Computed values

r2SCAN+rVV10 with HSE06 band edges predicts that TiS3 monolayer in contact with Mo(111) (remark: the sheet didn't stay whole; this method failed a lab check: a barrier's change between two contacts, against spectra) has a Schottky barrier Φn of 0.0604 eV and a Schottky barrier Φp of 1.05 eV.
r2SCAN+rVV10 gives Pm-3m ScAl3(111) on Cmc21 Ge2ON2(100) (remark: this method failed a lab check: work of separation) a W_sep of 3.20 J/m^2.
r2SCAN+rVV10 gives Fm-3m Au(100) on I4/mcm Mo2B(001), fit 2 a W_sep of 4.03 J/m^2, a shortest film–substrate distance of 2.80 Å and a work function difference (film minus the substrate) of 0.373 eV.
r2SCAN+rVV10 predicts that a film of TiSe2(0001) on AlInAs2(100) [zincblende (110)] (remark: this method failed a lab check: work of separation) has a W_sep of 0.264 J/m^2.
DD-RSH-CAM with spin-orbit coupling gives Sc4O4Se3 (space group Amm2) a calculated minimum direct energy gap less the fundamental gap with the dielectric-dependent range-separated hybrid DD-RSH-CAM of 0.00 eV.
r2SCAN+rVV10 gives a film of SrSi6N8(100) on Ba2ZnAs2(010) a W_sep of 1.66 J/m^2, a shortest film–substrate distance of 2.41 Å and an interface dipole potential of 2.45 eV.
r2SCAN+rVV10 with HSE06 band edges predicts that a film of KAs(001) on Rb2PtCl6(110) has a valence band offset of the film with respect to the substrate of 2.28 eV and a conduction band offset of the film with respect to the substrate of 0.612 eV.
r2SCAN+rVV10 gives a film of Li(110) on TiGa3(112) a W_sep of 1.63 J/m^2, a shortest film–substrate distance of 2.51 Å and a work function difference (film minus the substrate) of -0.971 eV.